* MgZnInBr<sub>5</sub> [C2/c, no. 15]: r2SCAN+rVV10 volume 29.6 Å³/atom
* RbKNpBr6 [P-31c]: r2SCAN+rVV10 volume 40.0 Å³/atom